DFT results

gaseous Et2S2, name: diethyl disulfide by ωB97M-V//ωB97X-D3(BJ) -> contribution of sulfur 3p atomic orbitals to the molecular orbital holding the excess electron in the relaxed anion 92 %, rms radius of the anion orbital holding the extra electron after geometry relaxation 2.1 Å